According to RPBE//r2SCAN+rVV10, the reaction PH* → P* + H* (decomposition of an adsorbed fragment; the group's H moves to a surface Ge atom that is bonded to its site) bridging neighbouring atoms of two dimers in one row (Ge and Ge) on otherwise unpassivated Si(001)-(2×1) with Ge in the topmost layer (2.36 nm² cell) (remark: not checked against measurements; other bonds change too; the path was followed in a higher electronic state; the surface rearranged as it relaxed) has a reaction energy (ΔE_rxn) of 0.18 eV. According to PBE0-D3(BJ)/SMD//B3LYP-D4, the HCl + GeCl2(OH)(OGeH3) reaction yielding GeH3(OH) + GeCl3(OH) in water (undissociated molecules at 1 mol/L in pure water, no explicit solvent) (remark: checked against only a few measurements) has a change in Gibbs energy on reaction at 25 °C of -23.9 kJ/mol. According to ωB97M-V//ωB97X-D3(BJ), the gas-phase dissociative electron attachment e⁻ + SiF3(OiPr) → SiF2(OiPr)⁻ + F (remark: not checked against measurements) has a thermochemical reaction threshold ΔE(0 K) of 4.87 eV. According to ωB97X-D3(BJ), the precursor complex for gas-phase conversion of MoCl5 and Si(NH2)(OSiH3)3 into Mo(NH2)Cl4 and SiCl(OSiH3)3 (doublet; second reactant: a molecular model of an amino group on oxide; surface modeled: silicon oxynitride) has a distance between the Mo and Cl atoms whose bond is broken in the reaction of 2.33 angstrom, a MBO(Mo–Cl) for the bond broken during the reaction of 1.00, a distance between the Si and N atoms whose bond is broken in the reaction of 1.78 angstrom, a MBO(Si–N) for the bond broken during the reaction of 0.97, a Mo–N distance (bond formed in the reaction) of 2.27 angstrom and a molybdenum-nitrogen bond order from Mayer analysis for the bond that the reaction forms of 0.48.